DFT results

Ga4SiO8(001) surface [No. 12], 15.1 Å slab; PBEsol+D3(BJ); IP 6.65 eV
stishovite (silicon dioxide), (001) surface, 9.4 Å slab; r²SCAN+D3(BJ); IP 7.01 eV [measured: SiO2 (amorphous): ionisation energy = 9.4 eV]
boron monoselenide (BSe) [No. 164], free-standing 2D crystal, 2-layer-thick film; HSEsol (remark: doubtful: the cell may not be fully relaxed); IP 5.79 eV
2H-VSe2 [P63/mmc], sheet, 1 layer; HSE06+D3(BJ); IP 6.26 eV
SiS2, (010) film, about 12 Å thick, with Te for the outermost S; TASK; IP 6.05 eV
Ba4SbBr5(010) surface [No. 12], 4.9 Å slab; PBEsol; IP 3.82 eV
W2S3Te [No. 12], free-standing 2D crystal, 3-layer-thick film; rVV10 (remark: doubtful); IP 5.36 eV
Rb2LiAs [Cmcm], (010) surface, 8.2 Å film; rMS-RPBEl; IP 1.05 eV
indium aluminum arsenide (InAl2As3) [No. 31], (010) surface, 12.4 Å slab; r2SCAN; IP 5.29 eV
thallium selenide (Tl2Se5) [No. 12], (110) surface, 12.3 Å slab; HSE06; IP 4.52 eV
In4GaAs4Sb(010) surface [No. 8], 4.3 Å slab; HISS; IP 5.65 eV
scandium sesquisulfide (Sc2S3) [No. 164], free-standing 2D crystal, 3-layer-thick film; r²SCAN+D3(BJ); IP 7.18 eV
AsSe2 [No. 12], free-standing 2D crystal, 3-layer-thick film; rVV10; IP 5.20 eV
sodium lithium lanthanum phosphide (NaLi2LaP2) [No. 164], (11-20) surface, 4.3 Å slab; r2SCAN; IP 3.79 eV
tetragonal double perovskite Cs2AgAuCl6(100) surface, 7.2 Å slab; LDA; IP 6.59 eV
tin germanide (SnGe2) [No. 141], (001) surface, slab thickness 9.0 Å, H-passivated; r²SCAN+SOC; IP 4.68 eV
B5SbAs4(11-20) surface [No. 160], 3.4 Å slab; r2SCAN; IP 5.49 eV
potassium zinc antimonide (KZnSb) [No. 187], (11-20) surface, 6.7 Å slab; r²SCAN+SOC; IP 3.86 eV
hafnium titanium sulfide (HfTiS4) [No. 12], free-standing 2D crystal, 1L; r²SCAN+rVV10; IP 6.41 eV
calcium titanium tungsten oxide (CaTi2WO8) [No. 12], (110) surface, 14.1 Å slab; PBEsol; IP 7.53 eV
NaCaP [F-43m], (110) surface, 14.2 Å film; PBEsol; IP 3.86 eV
CuMnBiSe3 [P21/m], (100) surface, 15.1 Å film; r2SCAN (remark: not the ground state); IP 4.47 eV
barium zinc silicide (BaZnSi) [No. 194], (11-20) surface, 6.4 Å slab; HSE06; IP 3.31 eV
BeCdSe2 [Pna21], (100) surface, 16.8 Å film; LDA; IP 6.04 eV
magnesium mercury zinc telluride (MgHg2Zn2Te5) [No. 119], (100) surface, 8.9 Å slab; PBEsol+D3; IP 5.17 eV
Ga4N3As [Cm], (010) surface, 6.7 Å film; r2SCAN; IP 5.41 eV
SrNiH6 [R-3m], (11-20) surface, 7.0 Å film; HSE06; IP 6.04 eV
powellite (calcium molybdate), (001) surface, 5.7 Å slab; r2SCAN; IP 7.67 eV
scandium gallium aluminum nitride (Sc2Ga3AlN6) [No. 65], (010) surface, 19.2 Å slab; r2SCAN; IP 3.85 eV
K2HSBr [P21/m], (010) surface, 14.4 Å film; PBEsol+D3(BJ); IP 4.86 eV
gallium aluminum antimonide (Ga3Al2Sb5) [No. 5], (100) surface, 4.8 Å slab; r2SCAN; IP 4.55 eV
SrI2 [R-3m], sheet, 3 layers; r²SCAN+D3(BJ); IP 6.97 eV